We ran DFT (r2SCAN) on an ordered alloy with Al on 1 of 16 Si sites in silicon [Fd-3m] (neutral Si15Al cell of symmetry F-43m) (remark: good to about 1 Å³) and found that its misfit volume per Al solute atom with respect to the pure host is 5.6 Å3.